Relaxed structures from a DFT study of Cr on Si's site at the Si core of the basal 90° Shockley partial in SiC (P63mc)

They can include metastable forms and reference structures, such as a clean host or a free molecule. Learned potentials proposed many of the starting structures, and made any amorphous part.

The defect in the dipole's cell (C448CrSi447, net moment 2 μB), relaxed in r2SCAN:
896
Lattice="19.5304 -20.1947 -1.4829 17.7455 20.1947 1.5496 0 0 12.3107" pbc="T T T"
C 7.01 -2.979 -0.084
Si 5.332 -2.254 -0.103
C 19.1 -17.97 -0.029
Si 20.899 -17.346 -0.032
C 20.983 -15.452 -0.008
C 15.688 -15.423 -0.007
Si 17.462 -14.801 -0.004
Si 22.776 -14.828 -0.003
C 17.499 -12.907 0.015
C 22.814 -12.923 0.022
Si 15.737 -12.273 0.017
Si 21.041 -12.287 0.021
Si 26.389 -12.316 0.045
C 10.429 -10.414 0.025
C 15.737 -10.394 0.034
C 21.052 -10.392 0.039
C 26.399 -10.399 0.05
Si 13.963 -9.777 0.035
Si 19.272 -9.76 0.04
Si 24.618 -9.75 0.047
C 8.648 -7.951 0.005
Si 10.42 -7.356 0.038
C 31.808 -5.314 0.031
Si 6.934 -4.852 -0.033
Si 28.175 -4.582 0.036
C 33.724 -2.807 0
C 28.161 -2.61 0.006
Si 31.952 -2.148 -0.01
C 13.941 -7.898 0.051
C 19.25 -7.863 0.058
C 24.614 -7.834 0.06
C 29.972 -7.827 0.051
Si 15.696 -7.257 0.06
Si 21.022 -7.231 0.062
Si 26.398 -7.182 0.061
C 10.412 -5.507 0.061
C 15.645 -5.374 0.083
C 20.968 -5.339 0.081
C 26.38 -5.262 0.072
Si 12.139 -4.818 0.083
Si 17.393 -4.726 0.086
Si 22.738 -4.694 0.086
C 12.083 -2.933 0.13
C 17.278 -2.834 0.108
C 22.624 -2.799 0.112
Si 15.482 -2.218 0.12
Si 20.795 -2.186 0.109
Si 26.211 -2.094 0.097
C 15.256 -0.333 0.148
C 20.577 -0.303 0.126
Si 18.771 0.323 0.121
Si 10.32 -2.407 0.155
C 25.779 -0.271 0.165
Si 13.428 0.279 0.195
Si 24.03 0.37 0.163
C 9.896 -0.574 0.452
C 8.309 -0.558 1.1
C 4.435 -2.875 1.448
Si 7.889 -2.391 1.441
C 2.929 -0.318 1.415
C 29.516 -0.18 1.378
Si 4.757 0.292 1.366
C 4.937 2.183 1.431
Si 6.777 2.767 1.438
Si 18.244 -17.332 1.513
C 23.656 -15.472 1.532
C 18.328 -15.441 1.531
Si 14.837 -14.771 1.536
Si 20.11 -14.812 1.534
Si 7.766 -7.35 1.538
C 7.779 -5.494 1.521
C 30.984 -2.751 1.54
Si 2.711 -2.214 1.453
Si 34.663 -2.184 1.532
Si 29.184 -2.059 1.52
C 34.871 -0.29 1.5
Si 36.678 0.334 1.507
Si 31.368 0.403 1.464
C 31.575 2.283 1.516
Si 33.355 2.884 1.523
Si 28.172 3.012 1.541
C 6.82 4.675 1.494
Si 29.951 5.454 1.548
C 12.206 9.777 1.55
Si 10.429 10.437 1.542
C 15.799 12.31 1.531
C 21.099 12.283 1.534
Si 17.583 12.932 1.528
Si 22.871 12.887 1.535
Si 12.24 12.975 1.529
C 17.642 14.825 1.508
C 22.907 14.764 1.512
Si 14.094 15.487 1.507
Si 19.433 15.452 1.502
C 19.551 17.35 1.472
Si 17.807 17.996 1.475
C 14.859 -12.89 1.554
C 20.151 -12.913 1.556
C 25.488 -12.947 1.576
Si 13.093 -12.268 1.555
Si 18.384 -12.282 1.558
Si 23.712 -12.296 1.567
C 13.089 -10.403 1.57
C 18.389 -10.393 1.575
C 23.725 -10.391 1.582
Si 11.313 -9.805 1.567
Si 16.614 -9.763 1.577
Si 21.942 -9.755 1.582
Si 27.291 -9.75 1.592
C 11.302 -7.943 1.577
C 16.588 -7.874 1.595
C 21.928 -7.852 1.598
C 27.295 -7.822 1.597
Si 13.054 -7.296 1.592
Si 18.352 -7.242 1.6
Si 23.706 -7.212 1.602
Si 29.078 -7.175 1.588
C 13.019 -5.423 1.618
C 18.295 -5.354 1.621
C 23.665 -5.313 1.619
C 29.09 -5.241 1.577
Si 9.541 -4.917 1.601
Si 14.752 -4.751 1.626
Si 20.054 -4.713 1.624
Si 25.445 -4.65 1.622
Si 30.918 -4.658 1.567
C 19.936 -2.821 1.645
Si 18.127 -2.201 1.648
C 10.51 2.085 1.647
C 15.94 2.202 1.646
C 21.253 2.229 1.636
C 26.447 2.407 1.617
Si 12.305 2.769 1.645
Si 17.703 2.837 1.634
Si 22.992 2.877 1.633
C 12.238 4.672 1.602
C 17.616 4.726 1.607
C 22.924 4.761 1.604
C 28.187 4.868 1.55
Si 8.627 5.286 1.56
Si 14.021 5.331 1.6
Si 19.381 5.365 1.602
Si 24.669 5.427 1.594
C 8.636 7.218 1.554
C 13.992 7.239 1.577
C 19.34 7.258 1.58
C 24.645 7.299 1.577
C 29.956 7.323 1.564
Si 12.204 7.863 1.568
Si 17.559 7.879 1.576
Si 22.871 7.893 1.577
Si 28.181 7.922 1.566
C 17.55 9.771 1.556
C 22.857 9.766 1.561
Si 15.776 10.407 1.551
Si 21.089 10.396 1.555
Si 26.397 10.381 1.566
C 9.557 -3.087 1.666
C 14.652 -2.858 1.657
C 25.358 -2.751 1.654
Si 12.868 -2.26 1.679
Si 23.492 -2.155 1.654
C 17.922 -0.316 1.662
C 23.224 -0.278 1.7
Si 16.108 0.309 1.677
Si 21.424 0.338 1.669
C 12.578 -0.377 1.761
Cr 26.668 0.464 1.773
Si 10.705 0.186 1.891
Si 7.491 0.206 2.748
C 5.618 -0.36 2.877
C 19.102 -17.969 3.049
Si 20.9 -17.346 3.046
Si 6.934 -4.852 3.045
C 7.01 -2.979 2.993
Si 5.331 -2.254 2.975
C 32.224 -0.259 2.996
Si 2.07 0.321 2.962
Si 34.029 0.351 3.032
Si 28.855 0.564 2.968
C 7.685 2.105 2.967
C 2.239 2.212 2.985
Si 4.054 2.825 2.978
Si 5.93 5.331 3.034
C 14.973 14.843 3.048
C 20.288 14.808 3.046
Si 22.069 15.422 3.041
Si 16.776 15.466 3.043
C 16.89 17.364 3.018
C 20.983 -15.451 3.069
C 15.693 -15.421 3.071
Si 17.465 -14.799 3.074
Si 22.776 -14.828 3.075
C 17.501 -12.906 3.093
C 22.815 -12.922 3.1
Si 15.738 -12.273 3.096
Si 21.042 -12.287 3.099
Si 26.389 -12.316 3.122
C 10.429 -10.413 3.103
C 15.737 -10.394 3.112
C 21.052 -10.391 3.117
C 26.399 -10.398 3.128
Si 13.963 -9.776 3.112
Si 19.272 -9.759 3.118
Si 24.619 -9.75 3.125
C 8.648 -7.95 3.083
C 13.941 -7.898 3.129
C 19.25 -7.863 3.136
C 24.615 -7.833 3.138
C 29.972 -7.827 3.129
Si 10.42 -7.356 3.115
Si 15.696 -7.257 3.137
Si 21.022 -7.231 3.14
Si 26.399 -7.181 3.14
C 10.412 -5.507 3.139
C 31.81 -5.316 3.106
Si 28.183 -4.586 3.118
C 33.73 -2.809 3.076
C 28.179 -2.618 3.094
Si 31.961 -2.148 3.066
C 34.203 2.241 3.058
C 29.021 2.413 3.078
Si 9.545 2.692 3.138
Si 30.776 2.956 3.07
C 9.528 4.626 3.117
C 14.936 4.71 3.145
C 20.278 4.737 3.145
C 25.552 4.826 3.133
C 30.817 4.826 3.084
Si 11.321 5.296 3.131
Si 16.711 5.353 3.141
Si 22.034 5.381 3.139
Si 27.304 5.466 3.096
C 11.311 7.219 3.109
C 16.672 7.252 3.118
C 21.997 7.267 3.119
C 27.297 7.328 3.103
Si 9.531 7.864 3.093
Si 14.885 7.872 3.113
Si 20.221 7.883 3.116
Si 25.521 7.912 3.112
C 9.537 9.787 3.082
C 14.882 9.772 3.092
C 20.207 9.767 3.097
C 25.511 9.773 3.105
Si 13.105 10.416 3.086
Si 18.438 10.403 3.091
Si 23.738 10.386 3.098
C 13.125 12.329 3.07
C 18.457 12.3 3.07
C 23.739 12.259 3.079
Si 14.919 12.945 3.067
Si 20.234 12.918 3.068
C 15.645 -5.374 3.161
C 20.969 -5.339 3.159
C 26.385 -5.261 3.152
Si 12.138 -4.818 3.161
Si 17.392 -4.727 3.164
Si 22.739 -4.693 3.164
C 12.083 -2.933 3.208
C 17.278 -2.834 3.186
C 22.624 -2.8 3.188
Si 10.32 -2.407 3.233
Si 15.482 -2.218 3.198
Si 20.796 -2.187 3.185
Si 26.253 -2.09 3.194
C 15.256 -0.333 3.225
C 20.58 -0.304 3.203
Si 18.773 0.323 3.198
Si 24.086 0.383 3.231
C 13.246 2.171 3.196
C 18.608 2.215 3.176
C 23.876 2.265 3.177
Si 15.021 2.818 3.18
Si 20.361 2.851 3.17
Si 25.587 2.953 3.16
Si 13.428 0.279 3.273
C 25.898 -0.229 3.381
C 9.896 -0.573 3.529
C 8.308 -0.558 4.178
Si 4.757 0.292 4.444
C 4.435 -2.875 4.526
Si 7.889 -2.391 4.519
Si 2.711 -2.214 4.53
C 2.928 -0.318 4.492
C 29.668 -0.203 4.46
Si 31.435 0.389 4.543
C 4.937 2.183 4.508
Si 6.777 2.767 4.516
C 19.551 17.35 4.549
C 18.003 19.892 4.527
Si 18.247 -17.331 4.592
C 23.657 -15.472 4.61
C 18.33 -15.44 4.61
Si 14.836 -14.772 4.613
Si 20.111 -14.812 4.612
C 14.859 -12.89 4.631
C 20.152 -12.913 4.634
Si 13.093 -12.268 4.633
Si 18.384 -12.281 4.636
Si 23.712 -12.296 4.644
C 13.089 -10.403 4.648
Si 11.313 -9.804 4.645
Si 7.766 -7.35 4.615
C 7.779 -5.494 4.599
Si 30.926 -4.663 4.646
C 31.004 -2.764 4.619
Si 34.667 -2.185 4.61
Si 29.219 -2.057 4.6
C 34.875 -0.29 4.577
Si 36.68 0.334 4.584
C 31.596 2.279 4.596
Si 33.366 2.886 4.603
Si 28.169 3.034 4.625
C 6.82 4.675 4.571
C 28.182 4.879 4.63
Si 8.627 5.286 4.638
Si 29.951 5.458 4.627
C 8.636 7.218 4.632
C 29.956 7.325 4.642
Si 12.204 7.863 4.646
Si 28.18 7.924 4.644
C 12.206 9.777 4.627
C 17.55 9.771 4.634
C 22.857 9.766 4.639
Si 10.429 10.437 4.62
Si 15.776 10.407 4.628
Si 21.089 10.397 4.632
Si 26.397 10.381 4.643
C 15.799 12.31 4.608
C 21.099 12.284 4.612
Si 17.583 12.932 4.606
Si 22.871 12.887 4.613
Si 12.241 12.974 4.606
C 17.642 14.825 4.585
C 22.907 14.764 4.589
Si 14.096 15.486 4.584
Si 19.433 15.452 4.579
Si 17.808 17.996 4.551
C 25.488 -12.947 4.654
C 18.389 -10.393 4.653
C 23.725 -10.391 4.659
Si 16.614 -9.763 4.655
Si 21.942 -9.755 4.659
Si 27.291 -9.75 4.67
C 11.302 -7.943 4.655
C 16.588 -7.874 4.673
C 21.928 -7.851 4.676
C 27.296 -7.822 4.675
Si 13.054 -7.296 4.67
Si 18.352 -7.242 4.678
Si 23.707 -7.211 4.68
Si 29.08 -7.175 4.668
C 13.019 -5.423 4.696
C 18.295 -5.354 4.698
C 23.666 -5.312 4.696
C 29.095 -5.242 4.658
Si 9.541 -4.917 4.679
Si 14.752 -4.751 4.704
Si 20.054 -4.713 4.702
Si 25.447 -4.649 4.699
C 9.556 -3.086 4.743
C 14.651 -2.858 4.735
C 19.935 -2.821 4.722
C 25.358 -2.748 4.73
Si 18.127 -2.201 4.725
Si 23.495 -2.154 4.727
C 17.922 -0.316 4.738
Si 21.433 0.339 4.739
C 10.51 2.085 4.725
C 15.94 2.202 4.723
C 21.255 2.229 4.712
C 26.439 2.392 4.715
Si 12.305 2.769 4.723
Si 17.703 2.837 4.711
Si 22.994 2.876 4.71
C 12.237 4.672 4.68
C 17.616 4.726 4.684
C 22.924 4.761 4.682
Si 14.021 5.331 4.678
Si 19.381 5.365 4.679
Si 24.668 5.429 4.669
C 13.992 7.239 4.654
C 19.34 7.258 4.658
C 24.645 7.3 4.654
Si 17.559 7.879 4.654
Si 22.87 7.894 4.654
Si 12.867 -2.26 4.756
C 12.577 -0.377 4.838
C 23.244 -0.276 4.763
Si 16.108 0.309 4.754
Si 26.663 0.546 4.935
Si 10.705 0.186 4.968
Si 7.491 0.207 5.825
Si 28.847 0.553 5.935
C 5.618 -0.36 5.955
Si 2.07 0.321 6.041
C 7.684 2.105 6.045
C 19.103 -17.97 6.128
Si 20.901 -17.346 6.125
C 20.984 -15.451 6.147
C 15.691 -15.423 6.148
Si 6.934 -4.852 6.123
C 7.01 -2.979 6.071
Si 5.331 -2.254 6.053
Si 31.972 -2.151 6.146
C 32.253 -0.264 6.087
Si 34.043 0.35 6.118
C 2.239 2.213 6.063
C 34.21 2.241 6.138
C 29.018 2.403 6.14
Si 4.054 2.825 6.056
Si 30.773 2.95 6.14
Si 5.93 5.331 6.112
C 13.126 12.329 6.148
C 18.456 12.3 6.148
Si 14.919 12.944 6.144
Si 20.233 12.918 6.146
C 14.974 14.841 6.125
C 20.287 14.808 6.123
Si 22.069 15.422 6.119
Si 16.777 15.465 6.12
C 16.892 17.364 6.096
Si 17.464 -14.8 6.152
Si 22.776 -14.828 6.153
C 17.5 -12.907 6.171
C 22.815 -12.922 6.178
Si 15.737 -12.274 6.173
Si 21.042 -12.287 6.177
Si 26.389 -12.316 6.2
C 10.429 -10.413 6.181
C 15.737 -10.394 6.19
C 21.052 -10.391 6.194
C 26.399 -10.399 6.205
Si 13.963 -9.777 6.19
Si 19.273 -9.759 6.196
Si 24.619 -9.749 6.202
C 8.647 -7.95 6.161
C 13.941 -7.898 6.207
C 19.25 -7.863 6.214
C 24.616 -7.832 6.216
C 29.973 -7.828 6.207
Si 10.42 -7.355 6.193
Si 15.696 -7.257 6.215
Si 21.022 -7.23 6.218
Si 26.399 -7.18 6.217
C 10.412 -5.507 6.217
C 15.644 -5.374 6.238
C 20.969 -5.339 6.236
C 26.385 -5.259 6.229
C 31.813 -5.319 6.187
Si 12.139 -4.818 6.239
Si 17.392 -4.727 6.241
Si 22.739 -4.692 6.24
Si 28.18 -4.578 6.193
C 33.737 -2.813 6.156
C 28.174 -2.603 6.164
Si 9.545 2.692 6.216
Si 20.361 2.85 6.247
Si 25.573 2.972 6.244
C 9.528 4.626 6.195
C 14.936 4.71 6.223
C 20.278 4.737 6.222
C 25.547 4.834 6.211
C 30.816 4.822 6.16
Si 11.321 5.296 6.209
Si 16.711 5.353 6.218
Si 22.033 5.381 6.216
Si 27.301 5.472 6.175
C 11.311 7.219 6.187
C 16.672 7.252 6.195
C 21.997 7.268 6.196
C 27.295 7.332 6.182
Si 9.531 7.864 6.171
Si 14.885 7.872 6.19
Si 20.221 7.883 6.193
Si 25.52 7.914 6.19
C 9.537 9.787 6.16
C 14.882 9.772 6.17
C 20.207 9.768 6.175
C 25.511 9.775 6.183
Si 13.105 10.416 6.164
Si 18.438 10.404 6.169
Si 23.737 10.387 6.175
C 23.738 12.26 6.157
C 12.083 -2.933 6.286
C 17.278 -2.834 6.263
C 22.624 -2.798 6.262
Si 10.32 -2.407 6.311
Si 15.482 -2.218 6.275
Si 20.796 -2.187 6.261
Si 26.228 -2.072 6.273
C 15.255 -0.333 6.302
C 20.584 -0.303 6.275
Si 13.428 0.279 6.35
Si 18.775 0.323 6.272
Si 24.06 0.37 6.324
C 13.246 2.171 6.274
C 18.608 2.215 6.253
C 23.871 2.26 6.256
Si 15.021 2.818 6.257
C 25.854 -0.219 6.427
C 9.896 -0.573 6.607
C 8.308 -0.558 7.256
C 29.632 -0.196 7.5
Si 4.757 0.292 7.522
C 4.435 -2.875 7.604
Si 7.889 -2.391 7.597
Si 2.711 -2.214 7.609
C 2.927 -0.318 7.571
Si 31.416 0.387 7.606
C 4.937 2.183 7.586
Si 6.777 2.767 7.593
C 6.82 4.675 7.649
C 19.552 17.349 7.627
Si 17.808 17.996 7.63
C 18.002 19.892 7.606
Si 18.244 -17.332 7.669
C 23.656 -15.472 7.687
C 18.328 -15.441 7.687
Si 14.833 -14.774 7.69
Si 20.11 -14.812 7.69
C 14.857 -12.892 7.709
C 20.151 -12.913 7.711
C 25.488 -12.947 7.731
Si 13.092 -12.269 7.71
Si 18.383 -12.282 7.713
Si 23.712 -12.296 7.722
C 13.088 -10.403 7.725
C 18.389 -10.393 7.731
C 23.725 -10.391 7.737
Si 11.313 -9.805 7.723
Si 16.614 -9.763 7.732
Si 21.942 -9.755 7.737
Si 27.291 -9.75 7.747
C 11.302 -7.943 7.733
Si 7.766 -7.35 7.693
Si 13.054 -7.296 7.748
Si 29.079 -7.173 7.744
C 7.779 -5.494 7.676
C 29.093 -5.239 7.733
Si 30.924 -4.662 7.722
C 30.999 -2.761 7.694
Si 34.668 -2.185 7.69
Si 29.21 -2.052 7.668
C 34.878 -0.291 7.663
Si 36.681 0.334 7.666
C 31.591 2.276 7.67
Si 33.363 2.884 7.678
Si 28.168 3.027 7.691
C 28.18 4.874 7.703
Si 8.627 5.286 7.715
Si 24.664 5.433 7.747
Si 29.949 5.455 7.702
C 8.636 7.218 7.709
C 13.992 7.239 7.732
C 19.34 7.258 7.735
C 24.643 7.303 7.732
C 29.955 7.324 7.719
Si 12.205 7.863 7.724
Si 17.559 7.879 7.731
Si 22.869 7.895 7.732
Si 28.18 7.925 7.722
C 12.207 9.777 7.705
C 17.55 9.771 7.711
C 22.856 9.767 7.717
Si 10.43 10.436 7.698
Si 15.776 10.407 7.706
Si 21.088 10.397 7.71
Si 26.397 10.382 7.721
C 15.799 12.31 7.686
C 21.099 12.284 7.689
Si 17.583 12.932 7.684
Si 22.871 12.887 7.69
Si 12.242 12.973 7.685
C 17.642 14.825 7.663
C 22.907 14.764 7.667
Si 14.099 15.484 7.662
Si 19.433 15.452 7.657
C 16.588 -7.874 7.751
C 21.928 -7.852 7.754
C 27.296 -7.822 7.752
Si 18.352 -7.242 7.756
Si 23.706 -7.211 7.757
C 13.019 -5.423 7.774
C 18.295 -5.354 7.776
C 23.665 -5.312 7.774
Si 9.541 -4.917 7.757
Si 14.752 -4.751 7.782
Si 20.054 -4.713 7.779
Si 25.445 -4.649 7.775
C 9.556 -3.086 7.821
C 14.652 -2.858 7.812
C 19.935 -2.821 7.798
C 25.351 -2.75 7.804
Si 12.868 -2.26 7.834
Si 18.127 -2.201 7.802
Si 23.487 -2.158 7.806
C 17.922 -0.316 7.813
C 23.22 -0.279 7.848
Si 16.108 0.309 7.83
Si 21.42 0.338 7.819
C 10.51 2.085 7.803
C 15.939 2.202 7.8
C 21.25 2.229 7.79
C 26.432 2.394 7.785
Si 12.305 2.769 7.8
Si 17.703 2.837 7.788
Si 22.988 2.877 7.788
C 12.238 4.672 7.757
C 17.616 4.726 7.761
C 22.922 4.761 7.759
Si 14.022 5.331 7.756
Si 19.381 5.365 7.756
C 12.578 -0.377 7.916
Si 10.705 0.186 8.046
Si 26.626 0.547 8.004
Si 7.491 0.206 8.903
C 5.618 -0.36 9.032
Si 28.821 0.553 8.983
C 7.01 -2.979 9.149
Si 5.331 -2.254 9.13
Si 2.07 0.321 9.12
C 7.685 2.105 9.123
C 2.239 2.212 9.142
Si 4.054 2.825 9.134
C 19.099 -17.97 9.206
Si 20.899 -17.346 9.202
C 20.983 -15.452 9.225
C 15.688 -15.424 9.225
Si 17.462 -14.801 9.229
Si 22.776 -14.828 9.23
C 17.499 -12.907 9.248
C 8.648 -7.951 9.238
Si 6.934 -4.852 9.2
C 33.731 -2.81 9.233
C 28.166 -2.605 9.238
Si 31.962 -2.15 9.222
C 32.224 -0.262 9.165
Si 34.027 0.35 9.196
C 34.204 2.24 9.216
C 29.008 2.397 9.209
Si 30.767 2.946 9.212
C 30.813 4.819 9.235
Si 5.93 5.331 9.189
Si 9.531 7.864 9.249
C 9.537 9.786 9.237
C 14.882 9.772 9.248
Si 13.105 10.416 9.242
Si 18.438 10.404 9.247
C 13.126 12.328 9.227
C 18.456 12.3 9.226
C 23.739 12.26 9.234
Si 14.919 12.944 9.223
Si 20.233 12.919 9.224
C 14.974 14.841 9.205
C 20.287 14.808 9.201
Si 22.069 15.422 9.197
Si 16.777 15.465 9.199
C 16.893 17.363 9.175
C 22.814 -12.923 9.255
Si 15.737 -12.274 9.25
Si 21.041 -12.287 9.254
Si 26.389 -12.316 9.277
C 10.429 -10.414 9.259
C 15.736 -10.395 9.267
C 21.052 -10.392 9.272
C 26.399 -10.399 9.283
Si 13.963 -9.777 9.268
Si 19.272 -9.76 9.273
Si 24.619 -9.75 9.28
C 13.941 -7.898 9.284
C 19.25 -7.863 9.291
C 24.615 -7.833 9.293
C 29.972 -7.827 9.284
Si 10.42 -7.356 9.271
Si 15.696 -7.257 9.293
Si 21.022 -7.231 9.295
Si 26.399 -7.182 9.293
C 10.412 -5.507 9.294
C 15.645 -5.374 9.316
C 20.967 -5.34 9.314
C 26.383 -5.264 9.303
C 31.811 -5.317 9.264
Si 12.139 -4.818 9.316
Si 17.393 -4.726 9.319
Si 22.736 -4.695 9.318
Si 28.177 -4.58 9.269
C 17.278 -2.834 9.341
C 22.618 -2.801 9.34
Si 20.792 -2.187 9.339
Si 26.22 -2.081 9.344
C 18.606 2.215 9.33
C 23.866 2.26 9.332
Si 9.545 2.692 9.293
Si 15.021 2.818 9.335
Si 20.357 2.851 9.325
Si 25.568 2.973 9.318
C 9.528 4.626 9.273
C 14.937 4.71 9.301
C 20.276 4.738 9.3
C 25.546 4.834 9.287
Si 11.321 5.296 9.287
Si 16.711 5.353 9.296
Si 22.031 5.382 9.294
Si 27.3 5.469 9.251
C 11.311 7.219 9.264
C 16.672 7.252 9.273
C 21.996 7.268 9.274
C 27.295 7.329 9.259
Si 14.885 7.872 9.268
Si 20.22 7.883 9.271
Si 25.52 7.914 9.267
C 20.207 9.768 9.252
C 25.511 9.775 9.261
Si 23.737 10.386 9.253
C 12.083 -2.933 9.363
Si 10.32 -2.407 9.388
Si 15.482 -2.218 9.353
C 15.257 -0.333 9.38
C 20.572 -0.304 9.353
Si 13.428 0.279 9.428
Si 18.769 0.323 9.351
Si 24.039 0.369 9.402
C 13.246 2.171 9.352
C 25.834 -0.225 9.481
C 9.896 -0.574 9.685
C 8.309 -0.558 10.333
C 2.929 -0.318 10.648
C 29.579 -0.191 10.581
Si 4.758 0.292 10.6
Si 18.24 -17.333 10.747
C 4.435 -2.875 10.682
Si 7.889 -2.391 10.674
Si 2.711 -2.214 10.686
Si 29.194 -2.055 10.746
C 34.865 -0.29 10.741
Si 36.675 0.334 10.744
Si 31.385 0.392 10.686
C 4.937 2.183 10.664
C 31.582 2.277 10.745
Si 6.777 2.767 10.671
C 6.82 4.675 10.727
C 17.642 14.825 10.742
C 22.907 14.764 10.745
Si 14.096 15.485 10.74
Si 19.433 15.452 10.735
C 19.551 17.35 10.705
Si 17.807 17.996 10.709
C 18.002 19.892 10.687
C 23.656 -15.472 10.765
C 18.326 -15.441 10.765
Si 14.833 -14.774 10.767
Si 20.109 -14.813 10.767
C 14.858 -12.892 10.786
C 20.151 -12.914 10.789
C 25.488 -12.947 10.809
Si 13.092 -12.27 10.788
Si 18.383 -12.282 10.79
Si 23.712 -12.296 10.8
C 13.088 -10.404 10.803
C 18.388 -10.394 10.808
C 23.725 -10.391 10.815
Si 11.313 -9.805 10.8
Si 16.614 -9.763 10.81
Si 21.941 -9.756 10.815
Si 27.291 -9.75 10.825
C 11.302 -7.944 10.81
C 16.588 -7.874 10.828
C 21.926 -7.853 10.831
C 27.295 -7.822 10.83
Si 7.766 -7.35 10.771
Si 13.054 -7.296 10.825
Si 18.352 -7.242 10.833
Si 23.704 -7.214 10.835
Si 29.078 -7.174 10.821
C 7.779 -5.494 10.754
C 29.09 -5.239 10.81
Si 9.541 -4.917 10.834
Si 25.441 -4.658 10.849
Si 30.919 -4.66 10.799
C 30.988 -2.757 10.771
Si 34.662 -2.184 10.767
Si 33.357 2.883 10.755
Si 28.165 3.023 10.765
C 12.238 4.672 10.835
C 17.616 4.726 10.84
C 22.922 4.762 10.836
C 28.179 4.87 10.78
Si 8.627 5.286 10.793
Si 14.022 5.331 10.833
Si 19.381 5.365 10.835
Si 24.664 5.432 10.825
Si 29.948 5.453 10.779
C 8.636 7.218 10.787
C 13.992 7.239 10.81
C 19.34 7.258 10.813
C 24.643 7.302 10.809
C 29.955 7.322 10.796
Si 12.204 7.863 10.801
Si 17.559 7.879 10.809
Si 22.869 7.895 10.81
Si 28.18 7.923 10.8
C 12.207 9.777 10.783
C 17.55 9.771 10.789
C 22.856 9.767 10.794
Si 10.429 10.437 10.776
Si 15.776 10.407 10.784
Si 21.089 10.397 10.788
Si 26.397 10.381 10.799
C 15.799 12.31 10.765
C 21.099 12.284 10.767
Si 17.583 12.932 10.762
Si 22.871 12.887 10.768
Si 12.241 12.974 10.763
C 13.019 -5.423 10.851
C 18.295 -5.354 10.854
C 23.662 -5.316 10.851
Si 14.752 -4.751 10.859
Si 20.054 -4.713 10.857
C 9.557 -3.087 10.899
C 14.652 -2.858 10.89
C 19.936 -2.82 10.878
C 25.343 -2.766 10.871
Si 12.868 -2.259 10.912
Si 18.127 -2.2 10.881
Si 23.483 -2.158 10.883
C 17.921 -0.315 10.894
C 23.201 -0.28 10.923
Si 16.108 0.309 10.91
Si 21.41 0.338 10.896
C 10.51 2.085 10.88
C 15.939 2.202 10.878
C 21.248 2.23 10.868
C 26.427 2.389 10.855
Si 12.305 2.769 10.878
Si 17.703 2.837 10.867
Si 22.986 2.878 10.866
C 12.578 -0.377 10.994
Si 10.705 0.186 11.123
Si 26.577 0.542 11.065
Si 7.491 0.206 11.981
C 5.618 -0.36 12.11
Si 28.79 0.567 12.089
C 32.196 -0.257 12.247
Si 2.07 0.321 12.196
C 7.685 2.104 12.2
C 2.239 2.212 12.218
Si 4.054 2.825 12.211
Si 34.015 0.352 12.275
C 34.198 2.24 12.293
C 29.011 2.402 12.285
Si 30.765 2.95 12.288
C 30.813 4.821 12.313
Si 5.93 5.331 12.267
Si 27.303 5.464 12.332
C 11.311 7.219 12.342
C 27.297 7.326 12.337
Si 9.531 7.864 12.326
Si 14.885 7.872 12.346
Si 20.221 7.883 12.349
Si 25.521 7.911 12.346
C 9.537 9.787 12.315
C 14.882 9.772 12.326
C 20.207 9.767 12.33
C 25.511 9.773 12.339
Si 13.105 10.416 12.32
Si 18.438 10.403 12.325
Si 23.738 10.386 12.331
C 13.125 12.329 12.304
C 18.457 12.3 12.304
C 23.739 12.259 12.312
Si 14.919 12.945 12.3
Si 20.233 12.918 12.302
C 14.973 14.843 12.282
C 20.288 14.808 12.279
Si 22.069 15.422 12.275
Si 16.775 15.466 12.277
C 16.889 17.365 12.253
C 13.246 2.171 12.429
C 18.607 2.215 12.409
C 23.866 2.261 12.407
Si 9.545 2.692 12.371
Si 15.021 2.818 12.413
Si 20.359 2.851 12.404
Si 25.573 2.968 12.397
C 9.528 4.626 12.35
C 14.936 4.71 12.378
C 20.277 4.737 12.378
C 25.547 4.833 12.362
Si 11.321 5.296 12.364
Si 16.711 5.353 12.374
Si 22.033 5.381 12.373
C 16.672 7.252 12.351
C 21.997 7.268 12.352
C 18.002 19.892 13.761
